Computed values

compound; symmetry; system; functional; remark; result
zinc-blende ZnS; F-43m, no. 216; H_i, charge +1, atom: S with 1 H at 1.35 Å and 3 Zn at 2.40 to 2.41 Å, 1.3 Å from the defect; PBEsol ΔSCF on r2SCAN geometries; such values missed their lab check, which had only other elements; S 2p core-electron binding energy shift (ΔCEBE) relative to the pristine lattice 1.49 eV
SiCl4 adsorbate on the Si termination of CoSi2(111) with an existing CH2CHCH2 adlayer (6.3 CH2CHCH2 nm⁻²); -; 1.12 nm² cell; RPBE//rev-vdW-DF2; "the same calculation in rev-vdW-DF2 missed its lab check on clean surfaces; the surface itself rearranges; the search may have missed a lower arrangement of the layer"; "adsorption energy (negative values indicate binding) 0.29 eV; change in adsorption energy relative to the clean surface (positive = weaker binding) 0.06 eV"
amorphous SiO2 with 4.1 OH per nm²; -; "band of the O-H stretch of OH bonded to Hf (the higher in wavenumber of 2 such; one mode per cell) at the reacting site before the step O-H* + O-Hf(OH)3* → (O)2Hf(OH)2* + H2O (earlier: HfCl4 binds at O-H and loses Cl as HCl, then H2O replaces the grafted group's Cl with OH, releasing HCl (three times)), 1.5 nm² cell"; PBEsol; one small patch, and a learned potential made the glass; d_avg of the bonds involved in the stretching mode 0.963 Å
F diffusion along the Σ7 (321)[-111] symmetric tilt grain boundary in bcc W; -; -; PBEsol; the same calculation in r2SCAN missed its lab check; "Arrhenius activation energy for diffusion along [-111], including any point-defect formation term 0.41 eV; Arrhenius activation energy for diffusion along [1-45], including any point-defect formation term 3.23 eV; activation energy difference relative to bulk diffusion, along the easiest direction -0.63 eV; lowest grain-boundary diffusion activation energy relative to bulk, including the segregation energy -3.70 eV"
Ge(111) with a monolayer of H (one on each outermost Ge atom); -; etch step (*Ge)SiBr3 + H2O(g) → *GeH + SiBr3(OH)(g) (H2O breaking the last Si-Ge back bond), 1.25 nm² cell; transition-state theory on HSE06-D3(BJ)//r2SCAN+rVV10; r2SCAN+rVV10 missed its lab check on barriers; "common logarithm of the rate in s⁻¹ per empty site for crossing the barrier from the gas at 1 Torr and 25 °C -25.4; common logarithm of the rate in s⁻¹ per empty site for crossing the barrier from the gas at 1 Torr and 250 °C -13.7; common logarithm of the rate in s⁻¹ per empty site for crossing the barrier from the gas at 1 Torr and 600 °C -7.4; log10 of the rate constant in s⁻¹ for passage from the adsorbed state through the TS at 25 °C -20.0; log10 of the rate constant in s⁻¹ for passage from the adsorbed state through the TS at 250 °C -7.3"
HfB2; P6/mmm; F migration by the interstitial mechanism, in the fastest direction, within the (001) plane, under 1 bar of F2, as if the solution stayed dilute and no compound formed; RPBE + harmonic transition-state theory on rescaled r2SCAN geometries and vibrations; not checked against measurements; "base-10 logarithm of the permeability in atoms per meter per second at 100 °C -48.7; base-10 logarithm of the permeability in atoms per meter per second at 400 °C -18.9; base-10 logarithm of the permeability in atoms per meter per second at 800 °C -5.1"
•N≡Ga3 dangling bond with an added F, near the interface of Si3N4 on polar-face GaN; -; 1.0 Å into the GaN from interface 2, the N face, (000-1), of GaN against Si3N4; HSE06; "one site in one model; the site was built around H, so may be tight; a lower structure may be missing; a nearby site is lower; a lower state of another sort isn't counted; not checked against measurements"; "F binding energy at fixed charge state q = 0 (free-atom reference, positive = bound) 2.71 eV; Eb vs. free F atom (EF = EV of GaN, positive when bound) 2.71 eV"
free-standing Hf0.5Zr0.5O2 slab (parent phase: tetragonal P42/nmc, orientation: (001), cation layers: 6); -; indexed on a 3.6 × 3.6 × 5.2 Å cell, Hf and Zr in alternate planes, with 1 × (O replaced by 2 F) on each face per 26 Å² cell; r2SCAN+rVV10; "not checked against measurements; the film left that phase as it relaxed, and what it became depends on the search; the bare film is only metastable"; E(products) − E(reactants) per O replaced by 2 F when the clean slab reacts with HF and liberates H2O -2.931 eV
In-Ga-Zn oxide (amorphous, 1:4:1 metal atomic ratio); -; "In atom (with a share of the trapped electrons; neighbours O at 2.20, 2.22, 2.26, 2.30 and 2.43 Å; nearest metal Ga at 2.76 Å; 2.92 Å from the defect) at interstitial H (charge -1; as a hydroxyl; nearest metals Ga at 2.4 Å, Zn at 2.4 Å, Ga at 2.5 Å, Ga at 2.5 Å and In at 2.8 Å)"; HSE06 ΔSCF on r2SCAN geometries; "not checked against measurements; a learned potential made the glass; metals trap two of the electrons, and in HSE06 such forms are almost never as stable as charge +1; without the cell's charged background, about 0.2 eV higher per unit of positive charge"; ΔEB(In 3d) with respect to the pristine-film In average -0.40 eV
cubic gold; Fm-3m, no. 225; substitutional Zn solute on the Au site at a coherent (111) twin boundary; RPBE on rescaled r2SCAN geometries (VASP); not checked against measurements; segregation energy at the site closest to the fault plane (negative = bound) -0.011 eV
O2_ads → 2 O_ads on Ir(111) (CO precoverage = 7.8 nm⁻²); -; 1.03 nm² cell; r2SCAN+rVV10//rev-vdW-DF2; the same calculation in rev-vdW-DF2 missed its lab check on clean surfaces' barriers; "forward barrier Ea,fwd, referenced to the adsorbed reactant 0.25 eV; reverse reaction barrier with respect to separately adsorbed products 2.58 eV; change in apparent activation energy relative to the clean surface, both measured from the gas phase 0.27 eV"
monoclinic HfO2; P21/c; Mg on Hf's site next to N on O's site, charge 0, spin 1/2, on the O site with 3 Hf at a mean 2.08 Å, about C1 symmetry, nucleus: Hf with 6 O at 2.04 to 2.27 Å and 1 N at 2.24 Å, 2.24 Å from the atom with the most spin; HSE06; -; "site spin magnetisation (Voronoi-cell integration) -0.004 electrons; s-projected spin magnetization within the atom's PAW sphere -0.001 electrons; p-orbital spin population in the atom's PAW sphere -0.001 electrons; atomic d spin population ρd (PAW sphere) -0.005 electrons"
GaN(0001), with three F for every four top Ga atoms, after replacing 1.9 N per nm² by 3 F each; -; removal of one surface atom as GaF3(g), 1.05 nm² cell; HSE06//r2SCAN+rVV10; "not checked against measurements; an upper bound; the polar slab has an unscreened field"; lowest removal energy found among the sites, with any ligands supplied by the surface 3.74 eV
gas-phase abstraction Mo(PhEt)2 + OH → Mo(cyclo[C(CH2CH2)CHCHCHCHCH])(PhEt) + H2O; -; PhEt: ethylbenzene; ωB97X-D3(BJ); -; "bond length r(C–H) (reactant 1, reacting bond) 1.10 Å; Mayer bond order of the reacting C-H bond in the first reactant 0.97; Mo Hirshfeld charge (first reactant) 0.24 e; Hirshfeld atomic charge of the carbon at the reaction centre in the first reactant -0.12 e"
the reaction Si2H6* → 2 SiH3* on Si-terminated HfSi(210) (axes b < c < a); -; -; r2SCAN+rVV10//rev-vdW-DF2; the same calculation in rev-vdW-DF2 missed its lab check; saddle-point energy with respect to the gaseous reactant -1.51 eV
MgZnO2; Pmc21; interstitial Ru, an ordered alloy; r²SCAN; -; "Bader charge of the Ru atom in charge state +4 1.64 e; Bader charge of the Ru atom in charge state +3 1.28 e; Bader charge of the Ru atom in charge state +2 0.90 e; Bader charge of the Ru atom in charge state +1 0.61 e; Bader charge of the Ru atom in charge state 0 0.21 e"
distorted, bare (100) slab of cubic TaN; -; F atom (bonded to Ta of the surface) of reacted CF (split into C (on N and Ta) and F (on Ta)), coverage 0.65 per nm²; PBEsol ΔSCF on r2SCAN+rVV10 geometries; "not checked against measurements; the thin slab distorts; the surface is metastable, as it has a lower form; the slab is probably too thin, so it may be 0.4 eV off; other products may be lower"; BE(F 1s) + Φ(adsorbate-free surface) − BE(F 1s, F bonded to H in HF gas) -6.56 eV
orthorhombic Al6Re; Cmcm, no. 63; 0.2 at.% excess Re; PBEsol + dilute-defect thermodynamics; "the same calculation in r2SCAN missed its lab check on diffusion in compounds; a lower path may exist"; effective activation energy for diffusion via Re interstitials along the b axis at 300 °C (formation + migration) 2.48 eV
cubic boron nitride; -; C_B–Si_B pair, charge 0; r²SCAN; -; "net Bader charge of one nitrogen atom located 1.3 Å from the centre of the defect -1.88 e; N Bader charge averaged over 2 atoms of the type with the lower signed value among 2 types 2.0 Å from the defect center -2.26 e; mean net Bader charge of 2 nitrogen atoms located 2.0 Å from the center of the defect (algebraically higher of 2 site types there) -1.84 e; 2-atom average of the B net atomic charge (Bader) at 2.1 Å from the defect center 2.21 e; net Bader charge of one nitrogen atom located 2.5 Å from the centre of the defect -2.19 e; net Bader charge of one nitrogen atom located 2.6 Å from the centre of the defect -2.24 e"
the gas-phase reaction Al(CH3)Cl2 → AlCl + CH3Cl; -; -; transition-state theory on r2SCAN-D4//PBE0-D3(BJ) with Lindemann falloff; "the same calculation in ωB97M-V missed its lab check on main-group rates; the program warned about an electronic state"; log10 of the pressure-dependent rate constant in s⁻¹ at 300 °C and 100 Pa of N2 -24.5
gaseous TeH; -; name: tellurium monohydride; binary-encounter-Bethe (BEB) theory on G0W0 levels//ωB97X-D3(BJ); not checked against measurements; electron impact energy at maximum σ_ion 49 eV
amorphous Ga-Zn oxide (Ga:Zn = 2:1); -; "Ga atom (bonded to 6 O; to 5 O without the defect; 2.37 Å from the defect) at interstitial H (charge -1; as a hydroxyl; nearest metals Zn at 2.3 Å, Ga at 2.4 Å, Zn at 2.9 Å, Ga at 2.9 Å and Ga at 3.1 Å)"; r²SCAN; "such values missed their lab check; a learned potential made the glass; metals trap two of the electrons; includes a lasting rearrangement of the glass"; "⁷¹Ga C_Q -6.1 MHz; electric field gradient asymmetry parameter 0.89"
gaseous AlMe2(SiH3); -; name: dimethyl(silyl)aluminium; binary-encounter-Bethe (BEB) theory on Hartree-Fock orbitals with an ωB97M-V threshold; this method missed its lab check; maximum total EI cross section 13.8 Å²
cubic diamond (C); -; Mn on C's site, charge 0, spin 1/2, about D2d symmetry, nucleus: C with 4 C at 1.54 to 1.55 Å, 2.96 Å from the atom with the most spin, mean of 8 alike; HSE06; -; "A(¹³C) principal value (smallest in magnitude) 0.35 MHz; intermediate-magnitude principal value of the ¹³C hyperfine tensor -2.00 MHz; largest-magnitude principal component of the carbon-13 HFC tensor -2.29 MHz; core spin-polarisation contribution to the ¹³C Fermi contact term 0.20 MHz"